First-principles data

Pbcn Mo2C(010) on I4/mcm Zr2Ni(110); r2SCAN+rVV10; W_sep 5.23 J/m^2; minimum distance across the interface d_min 2.23 angstrom; contact potential difference Φ(Mo2C) − Φ(Zr2Ni) 1.00 eV
Mo0.75W0.25Te2 on PtSTe; r2SCAN+rVV10 with HSE06 band edges (remark: this method failed a lab check: barrier for holes); barrier height for holes going from PtSTe to Mo0.75W0.25Te2 0.079 eV
Ge(100) with a TaC overlayer; r2SCAN with HSE06 band edges (remark: this method failed its lab check); n-type SBH 0.68 eV; p-type SBH -0.03 eV
film of PdTe(10-10) (P63/mmc) on Ba2MgWO6(110) (Fm-3m); r2SCAN+rVV10 with HSE06 band edges (remark: this method failed a lab check: a barrier's change between two metals on one substrate); n-type SBH 0.81 eV; p-type SBH 3.48 eV